Calculated properties

gaseous tBuSH, name: tert-butanethiol by binary-encounter-Bethe (BEB) theory on G0W0 levels//ωB97X-D3(BJ) (remark: not checked against measurements) -> total electron-impact ionization cross section at 70 eV 16.0 Å², total electron-impact ionization cross section at 100 eV 15.3 Å², total electron-impact ionization cross section at 200 eV 11.9 Å², total electron-impact ionization cross section at 500 eV 6.81 Å², total electron-impact ionization cross section at 1000 eV 4.09 Å²
gaseous ZrCpH3, name: (cyclopentadienyl)trihydridozirconium by binary-encounter-Bethe (BEB) theory on G0W0 levels//ωB97X-D3(BJ) (remark: not checked against measurements) -> total electron-impact ionization cross section at 70 eV 18.2 Å², total electron-impact ionization cross section at 100 eV 17.4 Å², total electron-impact ionization cross section at 200 eV 13.5 Å², total electron-impact ionization cross section at 500 eV 7.79 Å², total electron-impact ionization cross section at 1000 eV 4.70 Å²
gaseous MoCl5(py), name: pentachloro(pyridine)molybdenum by binary-encounter-Bethe (BEB) theory on G0W0 levels//ωB97X-D3(BJ) (remark: not checked against measurements) -> total electron-impact ionization cross section at 70 eV 36.1 Å², total electron-impact ionization cross section at 100 eV 34.7 Å², total electron-impact ionization cross section at 200 eV 27.1 Å², total electron-impact ionization cross section at 500 eV 15.6 Å², total electron-impact ionization cross section at 1000 eV 9.42 Å²
gaseous RhH(CO)3, name: tricarbonylhydridorhodium by binary-encounter-Bethe (BEB) theory on G0W0 levels//ωB97X-D3(BJ) (remark: not checked against measurements) -> total electron-impact ionization cross section at 70 eV 15.4 Å², total electron-impact ionization cross section at 100 eV 15.5 Å², total electron-impact ionization cross section at 200 eV 13.1 Å², total electron-impact ionization cross section at 500 eV 8.07 Å², total electron-impact ionization cross section at 1000 eV 5.00 Å²
gaseous MgCp(SH), name: (cyclopentadienyl)(sulfanyl)magnesium by binary-encounter-Bethe (BEB) theory on G0W0 levels//ωB97X-D3(BJ) (remark: not checked against measurements) -> total electron-impact ionization cross section at 70 eV 18.9 Å², total electron-impact ionization cross section at 100 eV 17.8 Å², total electron-impact ionization cross section at 200 eV 13.6 Å², total electron-impact ionization cross section at 500 eV 7.74 Å², total electron-impact ionization cross section at 1000 eV 4.63 Å²
gaseous Zr(CH2tBu)Cl3, name: trichloro(neopentyl)zirconium by binary-encounter-Bethe (BEB) theory on G0W0 levels//ωB97X-D3(BJ) (remark: not checked against measurements) -> total electron-impact ionization cross section at 70 eV 29.0 Å², total electron-impact ionization cross section at 100 eV 27.9 Å², total electron-impact ionization cross section at 200 eV 21.7 Å², total electron-impact ionization cross section at 500 eV 12.6 Å², total electron-impact ionization cross section at 1000 eV 7.55 Å²
gaseous SnCl2(py), name: dichloro(pyridine)tin by binary-encounter-Bethe (BEB) theory on G0W0 levels//ωB97X-D3(BJ) (remark: not checked against measurements) -> total electron-impact ionization cross section at 70 eV 24.6 Å², total electron-impact ionization cross section at 100 eV 23.5 Å², total electron-impact ionization cross section at 200 eV 18.1 Å², total electron-impact ionization cross section at 500 eV 10.4 Å², total electron-impact ionization cross section at 1000 eV 6.22 Å²
gaseous YCl2(NEtMe), name: dichloro(ethylmethylamido)yttrium by binary-encounter-Bethe (BEB) theory on G0W0 levels//ωB97X-D3(BJ) (remark: not checked against measurements) -> total electron-impact ionization cross section at 70 eV 22.9 Å², total electron-impact ionization cross section at 100 eV 22.1 Å², total electron-impact ionization cross section at 200 eV 17.2 Å², total electron-impact ionization cross section at 500 eV 9.93 Å², total electron-impact ionization cross section at 1000 eV 5.98 Å²